DFT (LDA) run on PPdY [F-43m, cubic] finished: directional harmonic mean hole mass ⟨1/mh*⟩⁻¹ = 0.165 mₑ, Voigt–Reuss–Hill shear modulus = 40.03 GPa, polycrystalline Young's modulus (Hill) = 108.8 GPa, elastic stiffness coefficient c11 = 172.1 GPa, elastic stiffness coefficient c12 = 106.3 GPa